4H-silicon carbide, Be-on-C substitution, 4H polytype, charge -2, on the C site with 4 Si at 1.89 Å, atom: Si with 3 C at 1.91 to 1.92 Å and 1 Be at 1.95 Å, 1.9 Å from the defect by r²SCAN (remark: metastable, as the same atoms form a lower defect) => Si Bader charge q (ground state) 1.43 e, change in Si Bader charge relative to the perfect crystal -1.30 e
amorphous In-Ga-Zn oxide (In:Ga:Zn = 2:3:1), In atom (neighbours O at 2.07, 2.09, 2.13, 2.15 and 2.26 Å; nearest metal Zn at 3.16 Å; 4.34 Å from the defect) at an O vacancy holding one H (charge 0; as H on metal; the missing O was bonded to 2 In and 2 Ga; nearest metals Ga at 2.0 Å, In at 2.1 Å, Ga at 2.2 Å, In at 2.2 Å and Zn at 3.4 Å) by r²SCAN (remark: a learned potential made the glass; it may ionize in a larger cell; this form is never the stable one in HSE06) => local s spin magnetization inside the PAW sphere 0.006 electrons, on-site p spin magnetisation within the PAW radius 0.000 electrons, d contribution to the atomic spin moment inside the PAW sphere 0.000 electrons
gaseous Mn(CO)(SMe2), name: carbonyl(dimethyl sulfide)manganese by ωB97M-V//ωB97X-D3(BJ) (remark: not checked against measurements; spin-contaminated) => AIE 5.05 eV
non-crystalline Ga-Zn oxide of metal composition Ga:Zn = 5:1, O atom (bonded to 2 Ga and 1 Zn; 3.84 Å from the defect) at interstitial H (charge +1; as a hydroxyl; nearest metals Ga at 2.4 Å, Ga at 2.4 Å, Ga at 2.8 Å, Zn at 2.9 Å and Ga at 3.0 Å) by HSE06 on r2SCAN geometries (remark: such values missed their lab check; a learned potential made the glass) => ¹⁷O quadrupole coupling C_Q (eQV_zz/h) 5.52 MHz
decomposition of chemisorbed or physisorbed CHCHCHCHCCH to surface-bound CHCCHCHCHC and H on N/Ti-terminated TiN(100) by harmonic transition-state theory on optB88-vdW//rev-vdW-DF2 (remark: the same calculation in rev-vdW-DF2 missed its lab check on barriers) => base-10 logarithm of the forward reaction rate constant in s⁻¹ at 200 °C 1.0, base-10 logarithm of the forward reaction rate constant in s⁻¹ at 300 °C 3.1, base-10 logarithm of the forward reaction rate constant in s⁻¹ at 400 °C 4.5, log10 of the reverse reaction rate per site in s⁻¹ at unit coverages and 300 °C 10.1
ceria (cerium dioxide) (space group Fm-3m), Zr-on-Ce substitution by DD-RSH-CAM => 0–0 transition energy for electron capture starting from charge state +3 3.78 eV, relaxation energy E_rel (electron capture, initial charge +3) 1.51 eV, ⟨ħω⟩ (e⁻ capture, initial q = +3) 91 meV, classical nonradiative multiphonon (NMP) barrier for electron capture in charge state +3 0.86 eV, emission peak energy for radiative electron capture in charge state +3 2.28 eV, free-to-bound emission linewidth at 300 K (electron capture in charge state +3) 0.90 eV
antipolar o-phase (Pbca) of ZrO2 in which N replaces 3.12% of the host anions and charge-balancing vacancies take up 1.56% of the O sublattice, epitaxially constrained to the polar phase's 0% biaxially strained (001) plane, in its own most stable orientation, Zr32O61N2 cell by r2SCAN+rVV10 (remark: not checked against measurements) => energy difference from the polar Pca2_1 film, E − E_film(Pca2_1) -9.3 meV per formula unit
a-GeSe, reaction Ge-Se + H2O → Ge-OH + H-Se of one molecule with one Ge-Se bond, lowest among the bonds of this kind examined by rev-vdW-DF2 on r2SCAN+rVV10 geometries (remark: barely checked against measurements; a learned potential made the glass; probably about 0.2 eV too low, to judge by coupled cluster on molecules) => transition-state energy relative to the gas-phase molecule and pristine glass 0.40 eV
hydroxylated wurtzite ZnO(0001), with 5.6 bridging OH per nm², adsorbed product of the step OH* + MeOH → OMe* + H2O, coverage 0.92 per nm² by r2SCAN on r2SCAN+rVV10 geometries (remark: the slab has an unscreened polarization field; the product may have lower forms) => vacuum-level shift upon adsorption (vs. the adsorbate-free surface) 0.16 eV
low-density amorphous structure of InGaZnO4 at 4.75 grams per cubic centimetre, O atom (neighbours Zn at 1.91 Å (which has 4 O), Ga at 1.92 Å (4 O), In at 2.11 Å (3 O); 2.08 Å from the defect) at an O vacancy with one H 4.1 Å away (charge 0; as H on metal; the missing O was bonded to 1 In and 2 Ga; the metals nearest to the vacant site are In at 1.7 Å, Ga at 2.3 Å, Zn at 2.3 Å, Zn at 3.8 Å and Ga at 3.8 Å) by r²SCAN (remark: not checked against measurements; a learned potential made the glass; this form is never the stable one in HSE06) => oxygen-17 isotropic hyperfine coupling (HFC) -80.0 MHz, ¹⁷O HFC tensor principal value of least magnitude -65.0 MHz, ¹⁷O hyperfine tensor eigenvalue of second-largest magnitude -66.0 MHz, largest-magnitude principal value of the ¹⁷O hyperfine tensor -108 MHz
the reaction Ni(tmeda)* → Ni* + tmeda* on Ni/Si-terminated NiSi(010) (axes b < a < c), tmeda: tetramethylethylenediamine by optB88-vdW//rev-vdW-DF2 (remark: this method puts whole depositions too far uphill) => ΔE_rxn (species adsorbed separately) 0.35 eV
sodium in place of an titanium atom in amorphous Ti38B25N37, mean value over the sites sampled by PBEsol on r2SCAN geometries (remark: not checked against measurements; a learned potential made the glass) => E_sub with μ_Na and μ_Ti set to the bulk elements 2.92 eV
unpassivated Al(111) surface, reaction Ti(NMe2)4 → Ti(NMe2)3* + NMe2* (dissociative adsorption), slab model with a 1.10 nm² lateral cell by r2SCAN+rVV10 (remark: crowded by its periodic images; the saddle covers only part of the step; the saddle may be that of another motion) => transition-state interatomic distance of the Ti–N bond broken in the reaction 3.96 Å, lower bound on the TS imaginary frequency 60 cm-1
Sc-doped polar orthorhombic Hf0.75Zr0.25O2 (Pca2₁) with Sc on 12.5% of cation sites and charge-compensating vacancies on 3.12% of O sites, fully relaxed at zero stress, one Hf21Zr7Sc4O62 special quasirandom structure, uniform switching path that exchanges the polar and spacer layers by r2SCAN+rVV10 (remark: this method missed its lab check; real films switch at far lower fields) => intrinsic coercive field from the maximum slope of the switching path, forward 7.5 MV/cm, intrinsic coercive field for backward switching, from the steepest slope of the energy path 5.7 MV/cm
monoclinic zirconium dioxide, Cl-on-O substitution adjacent to a H interstitial, charge -1, spin 1/2, on the O site with 3 Zr at a mean 2.09 Å, about C1 symmetry, nucleus: O with 4 Zr at 2.12 to 2.27 Å, 2.12 Å from the atom with the most spin by DD-PBE0 on HSE06 geometries => a_iso(¹⁷O) 1.41 MHz, electron–nuclear dipolar coupling constant T for ¹⁷O (A∥ = A_iso + 2T) -6.12 MHz, eQV_zz/h at the ¹⁷O nucleus -0.46 MHz, atomic spin population (Voronoi partitioning) 0.062 electrons
non-crystalline In-Ga oxide of metal composition In:Ga = 1:2, Ga atom (bonded to 5 O; 3.33 Å from the defect) (the higher in coupling of 2 such) at interstitial H (charge +1; as a hydroxyl; nearest metals Ga at 2.3 Å, Ga at 2.5 Å, Ga at 2.6 Å, In at 2.8 Å and In at 2.9 Å) by HSE06 on r2SCAN geometries (remark: such values missed their lab check; a learned potential made the glass) => gallium-71 quadrupolar coupling C_Q -9.7 MHz
wurtzite aluminum nitride, Ge-on-Al substitution adjacent to an Y-on-Al substitution, charge 0, spin 1/2, about C1 symmetry, nucleus: Al with 4 N at 1.87 to 1.89 Å, 3.17 Å from the atom with the most spin by DD-PBE0 on HSE06 geometries (remark: this charge is never the stable one; the isotropic part lacks core polarization) => ²⁷Al isotropic hyperfine coupling constant 29.2 MHz, axial part b of the aluminum-27 hyperfine interaction (A∥ = A_iso + 2b) 2.25 MHz
missing O atom with 2 H atoms added, near the boundary of amorphous Al2O3 on amorphous SiO2, z = 5.2 Å into amorphous Al2O3, with z = 0 at interface 1 by HSE06 (remark: one site in one model) => net spin moment of the cell at charge 0 0.00 μ_B
clean Ge(100)-p(2×2) with buckled dimers, Cl atom (bonded to Zr; one of 3 alike) of intact adsorbed ZrCl4, adsorbate coverage of 0.78 per nm² by r2SCAN ΔSCF on r2SCAN+rVV10 geometries (remark: its lab check passed, but had no case like this) => Cl 2p3/2 binding energy (referenced to the vacuum level of the adsorbate-free surface, calibrated to one measured line) 203.22 eV
NiAl (nickel monoaluminide) (space group Pm-3m), vacancy-mediated migration of La, substituting for Al, as a complex with a vacant Al site by optB86b-vdW on r2SCAN geometries (remark: not checked against measurements; the host rearranges differently round the pair and the lone vacancy) => vacancy–solute binding energy, positive for attraction 1.76 eV
ordered Hf0.5Zr0.5O2 (space group Pc), Ga-on-Hf substitution adjacent to a N-on-O substitution, ordered alloy, lowest-energy configuration for each charge state by HSE06 (remark: the supercell may bias an open shell's anisotropy; its two charges lie on unlike sites or axes; not checked against measurements) => (+1/-2) charge transition level above the VBM at -1.5% hydrostatic volume change 2.365 eV, (+1/-2) charge transition level above the VBM at +1.5% hydrostatic volume change 2.374 eV, Fermi level above E_V at which the stable charge state changes between +1 and -2, with -2% biaxial strain in the (001) plane 2.352 eV, (+1/-2) charge transition level above the VBM at -1% strain under uniaxial stress along [100] 2.352 eV, (+1/-2) charge transition level above the VBM at +1% strain under uniaxial stress along [100] 2.381 eV
a single Cu adatom on monolayer h-BN under 3% of biaxial tension by transition-state theory on HSE06//r2SCAN+rVV10 with r2SCAN+rVV10's prefactor (remark: the same calculation in r2SCAN+rVV10 missed its lab check on barriers; only a scale, as the barrier is under 3 kT) => per-path rate constant for hopping in the lowest-barrier direction at 100 °C 1.4e+11 s⁻¹, per-path rate constant for hopping in the lowest-barrier direction at 250 °C 2.7e+11 s⁻¹, per-path rate constant for hopping in the lowest-barrier direction at 400 °C 4e+11 s⁻¹
gaseous TiCp(OMe)2, name: (cyclopentadienyl)dimethoxotitanium by binary-encounter-Bethe (BEB) theory on Hartree-Fock orbitals with an ωB97M-V threshold (remark: not checked against measurements) => total electron-impact ionization cross section at 8 eV 0.0929 Å², total electron-impact ionization cross section at 10 eV 0.439 Å², total electron-impact ionization cross section at 12 eV 1.32 Å², total electron-impact ionization cross section at 15 eV 3.20 Å², total electron-impact ionization cross section at 20 eV 7.57 Å²
amorphous Ga2O3, Ga atom (neighbours O at 1.79, 1.86, 1.90 and 1.91 Å; nearest metal Ga at 3.10 Å; 6.5 Å from the defect) at an O vacancy holding one H (charge 0; as H on metal; the missing O was bonded to 3 Ga; nearest metals Ga at 1.5 Å, Ga at 2.0 Å, Ga at 3.0 Å, Ga at 3.2 Å and Ga at 3.3 Å) by r²SCAN (remark: a learned potential made the glass; this form is never the stable one in HSE06) => local s spin magnetization inside the PAW sphere 0.010 electrons, on-site p spin magnetisation within the PAW radius 0.010 electrons, d contribution to the atomic spin moment inside the PAW sphere 0.001 electrons